First-principles data

Calculations on V2Pd9Al (P4/mmm) with r2SCAN yield a number of electrons in occupied 3d states per V atom of 3.6, a band center ε_3d − EF of occupied V states of -2.04 eV, a number of electrons in occupied 4d states per Pd atom of 9.3, a band center ε_4d − EF of occupied Pd states of -3.07 eV, a number of electrons in occupied 3p states per Al atom of 1.9 and a band center ε_3p − EF of occupied Al states of -4.05 eV.
With r2SCAN, we obtain for LaNi5Cu7 (Imm2) a volume per atom of 13 Å³/atom.
Calculations on Ca4Ru (Ibam) with r2SCAN+rVV10 yield a formation energy of 0.1 eV/atom.
With r2SCAN+rVV10, we obtain for C11H11BF2O3S (P-1) a splitting of the top two valence bands of 0.04 eV.
Calculations on Au2RhIn (P4/mmm) with r2SCAN yield a PDOS(EF) of gold 5d orbitals per eV per atom of Au of 0.044, a PDOS(EF) of rhodium 4d orbitals per eV per atom of Rh of 0.39, a PDOS(EF) of indium 5s orbitals per eV per atom of In of 0.078 and a PDOS(EF) of indium 5p orbitals per eV per atom of In of 0.17.
Calculations on Sr2SnS4 (Pnma) with r2SCAN+rVV10 yield a calculated Eg^dir (with SOC) of 2.86 eV.
Calculations on CaSnO3 (Pnma) with r2SCAN yield an electron density-of-states effective mass of 0.41 mₑ, an effective density of states at the conduction band edge at 300 K of 6.7e+18 cm⁻³, a gap to the next-higher conduction band of 2.49 eV, a hole effective mass mp* of 3.9 mₑ, a mh* (DOS) of 6.4 mₑ and an effective density of states in the valence band at 300 K of 4.1e+20 cm⁻³.
Calculations on MgZn6Mn12O24 (P1) with r2SCAN+U yield a Zn–O nearest-neighbor distance of 1.85 Å, a Mn–O nearest-neighbor distance of 1.89 Å and a Mg–O nearest-neighbor distance of 2.03 Å.
With r2SCAN, we obtain for V5Cr4Ni (P4/mmm) a lightness (L*) of 79, a colour parameter a* of -2, a CIELAB b* of -4 and a C* of 4.
Calculations on TiCl3 (P31) with r2SCAN+U+rVV10 yield a Curie–Weiss θ of -34 K.
Calculations on RbKNaBP2 (C2/m) with r2SCAN+rVV10 yield a K quadrupolar coupling magnitude of 0.932 MHz, a K NQR frequency ν_NQR (highest line) of 0.501 MHz, a main component Vzz of the EFG tensor at Na of 0.61 ×10²¹ V/m², an EFG asymmetry parameter η at the Na site of 0.56, a Na quadrupolar coupling magnitude of 1.53 MHz and a Na NQR frequency ν_NQR (highest line) of 0.807 MHz.
Calculations on C6H14O2S2 (P-1) with r2SCAN+rVV10 shifted to the HSE06 gap yield a RI (long-wavelength limit) of 1.66, a high-frequency relative permittivity of 2.77, a RI at 589 nm of 1.68, a birefringence Δn at long wavelengths of 0.109, a refractive-index anisotropy at 589 nm of 0.117 and an Abbe number of 50.
Calculations on ordered ZnSe0.5S0.5 (P-4m2) with r2SCAN shifted to the HSE06 gap yield an energy at which direct absorption first reaches 1 per micrometre of 2.81 eV, a calculated absorption edge offset above Eg of 0.05 eV, an energy at which direct absorption first reaches 10 per micrometre of 4.14 eV, a linear absorption coefficient (direct transitions, 589 nm) of 0.00 per μm and an ideal solar cell efficiency η (thickness L = 0.5 μm, direct absorption) of 6.8 %.
Calculations on MnSiF6 (P21/c) with r2SCAN+U yield a second-order elastic constant C44 of 15.3 GPa, a second-order elastic constant C55 of 17.4 GPa, a second-order elastic constant C66 of 64.7 GPa, a second-order elastic constant C15 of -5.0 GPa, a second-order elastic constant C25 of -5.2 GPa and a second-order elastic constant C35 of 15.8 GPa.
Calculations on ordered Sr1.5Ca0.5Pt (C2/m) with r2SCAN yield an ωp of 2.01 eV, a root-mean-square Fermi velocity of 4.07 ×10⁵ m/s, a figure of merit ρ0λ of 52.0 ×10⁻¹⁶ Ω m², a plasma frequency along the direction where it is lowest of 1.83 eV, an ωp,max of 2.12 eV and a ρ × λ (best axis) of 48.3 ×10⁻¹⁶ Ω m².
Calculations on Sr2GeAs2 (P21/c) with HSE06 yield a calculated smallest valence-to-conduction band separation at the same k-point of 1.29 eV and a bandgap calculated with spin–orbit coupling (SOC) of 0.94 eV.
With r2SCAN, we obtain for Sr2YPaN4 (P2/m) an E_above_hull of 16 meV/atom, a cohesion energy of 5.75 eV/atom, a mass density of 6.89 g cm⁻³ and a formation energy with SOC of -1.608 eV/atom.
Calculations on Mg8PdAg2 (C2/m) with r2SCAN yield an ωp of 6.21 eV, a root-mean-square Fermi velocity of 9.40 ×10⁵ m/s, a figure of merit ρ0λ of 12.7 ×10⁻¹⁶ Ω m², a plasma frequency along the direction where it is lowest of 5.43 eV, an ωp,max of 6.66 eV and a ρ × λ (best axis) of 11.5 ×10⁻¹⁶ Ω m².
Calculations on LiInSn2Cl6 (R3) with r2SCAN+rVV10 yield a number of electrons in occupied 3p states per Cl atom of 5.5 and a Cl 3p-band center vs. VBM (occupied states) of -3.05 eV.
With r2SCAN, we obtain for ScAu4Zn2Al (R-3m) an optical reflectivity R at 450 nm of 63 %, an optical reflectivity R at 550 nm of 66 %, an optical reflectivity R at 633 nm of 68 % and an optical reflectivity R at 650 nm of 69 %.
Calculations on Sc6GeTe5 (C2/m) with r2SCAN yield a number of electrons in occupied 3d states per Sc atom of 1.9, a band center ε_3d − EF of occupied Sc states of -2.66 eV, a number of electrons in occupied 4s states per Ge atom of 1.4, a band center ε_4s − EF of occupied Ge states of -9.03 eV, a number of electrons in occupied 4p states per Ge atom of 3.4 and a band center ε_4p − EF of occupied Ge states of -2.51 eV.
Calculations on Th2Rh5Ge2 (P4/mmm) with r2SCAN yield a mean Th Bader volume of 20.0 Å³, a mean Rh Bader volume of 18.1 Å³ and a mean Ge Bader volume of 15.0 Å³.
With r2SCAN+rVV10, we obtain for GdPdBi (F-43m) a number of electrons in occupied 5d states per Gd atom of 2.1, a Gd 5d-band center vs. VBM (occupied states) of -2.77 eV, a number of electrons in occupied 4f states per Gd atom of 7.1, a Gd 4f-band center vs. VBM (occupied states) of -5.78 eV, a number of electrons in occupied 4d states per Pd atom of 9.3 and a Pd 4d-band center vs. VBM (occupied states) of -3.69 eV.
With r2SCAN, we obtain for Ir2B3 (C2/m) a second-order elastic constant C44 of 54.0 GPa, a second-order elastic constant C55 of 126 GPa, a second-order elastic constant C66 of 56.3 GPa, a second-order elastic constant C15 of 65.7 GPa, a second-order elastic constant C25 of -47.4 GPa and a second-order elastic constant C35 of 5.5 GPa.